Computed values

compound & space group & functional & result \\
\hline
La$_{4}$CuAu$_{3}$ & Pmm2 & r²SCAN & DOS at E$_{F}$ with SOC 0.65 per eV per atom \\
BaZnSbH & P4/nmm & HSE & calculated VBM–CBM gap 0.00 eV \\
LiSrCoF$_{6}$ & P2$_{1}$/c & r2SCAN+U & maximum sphere-projected spin moment 3.13 μB; ΔE (lowest non-altermagnetic order minus lowest altermagnetic order) -0.3 meV per magnetic atom \\
Li$_{3}$Y$_{3}$VS$_{8}$ & R-3m & r²SCAN & calculated smallest valence-to-conduction band separation at the same k-point 0.64 eV \\